Calculated properties

Formula  Space group  Case  Method  Interatomic distance of the most elongated Nb-Al neighbor pair at 10% strain in compression [Å]
NbAl3  I4/mmm  D022 structure, in compression along [100], other stresses relaxed  DFT (r2SCAN)  2.978